Simulation summary

rev-vdW-DF2 with spin-orbit coupling run on a 5-layer stack of MoS2 in AbA BcB AbA CaC AcA stacking, sites lettered from the bottom, anions in capitals (remark: not checked against measurements) finished: conduction-band minimum (CBM) located 0.53 of the way from Γ to K, measured from the upper-surface vacuum level = -4.561 eV, contribution of layer 1 from the bottom to the conduction band minimum = 3 %, contribution of layer 2 from the bottom to the conduction band minimum = 8 %, contribution of layer 3 from the bottom to the conduction band minimum = 24 %, contribution of layer 4 from the bottom to the conduction band minimum = 46 %, contribution of layer 5 from the bottom to the conduction band minimum = 19 %